Computed values

Mo1 Nb1 W2 in No. 6; SCAN; density of states within about 0.2 eV of the Fermi level 0.400 states/eV per atom; mean Fermi velocity 7.912 10⁵ m/s